Calculated properties

Crystal  Space group  experiment  Method  Remark  K_0 [GPa]
Co4AlSi3Ge4  I-42m  -  PET-OMat-S (machine-learned potential)  -  130
TaMo2N3  P-31m  -  GGA-PBEsol  -  369
NbV2Cr  C2/m  -  GGA-PBEsol  -  206
Ga2 Y3 Zn1  P4/mmm  -  SevenNet-l3i5 (machine-learned potential)  -  64
Ga2 S1 Si1  I-42d  -  GGA-PBEsol  -  67
Sr6AlGaO2  Fm-3m  -  HSE  -  42
Ag2 Au1 Ga4 Sr1  I4/mmm  -  MACE-MPA-0 (machine-learned potential)  -  55
Ag2 Au3  I4/mmm  -  GGA-PBEsol  -  153
Ni5 V1  C2/m  -  GGA-PBEsol  -  240
S  P3221  S (orthorhombic, Fddd): bulk modulus 7.7 GPa  PET-OMAD-S+D3(BJ) (machine-learned potential)  doubtful: it relaxed to a cell whose proportions differ from the given one's by over 8%  28
As1 Ni4 P3 Yb2  Amm2  -  MACE-MPA-0 (machine-learned potential)  -  117
La2 Ru5 Si4  Fmmm  -  HSE  -  163